[r²SCAN] zinc blende AsGa (F-43m), Rh substituting for Ga: nearest-neighbour Rh–As distance, charge state +1 = 2.39 Å, Rh off-site displacement, q = +1 = 0.01 Å, nearest-neighbour Rh–As distance, charge state 0 = 2.37 Å, Rh off-site displacement, q = 0 = 0.21 Å, nearest-neighbour Rh–As distance, charge state -1 = 2.38 Å, Rh off-site displacement, q = -1 = 0.13 Å
[DD-RSH-CAM] CuAu-I AlAs2Ga, Rh substituting for Ga, alloy with an ordered atomic arrangement: nearest-neighbour Rh–As distance, charge state -1 = 2.45 Å, Rh off-site displacement, q = -1 = 0.02 Å, nearest-neighbour Rh–As distance, charge state -2 = 2.44 Å, Rh off-site displacement, q = -2 = 0.15 Å